Computed values

## O6 Sn5 (space group P21/c, monoclinic)
GLLB-SC results
mh* (harmonic average over directions): 0.857 m0